Calculated properties

tetragonal copper dialuminide (CuAl2) [I4/mcm], fluorine atoms inserted at random interstitial positions, 2.9 defects per 100 lattice sites; PBEsol; d_min(F–F) 4.01 angstrom; minimum F–Cu nearest-neighbor distance 3.13 angstrom; minimum F–Al nearest-neighbor distance 1.78 angstrom; d_min(Cu–Cu) 2.41 angstrom; minimum Cu–Al nearest-neighbor distance 2.46 angstrom; d_min(Al–Al) 2.64 angstrom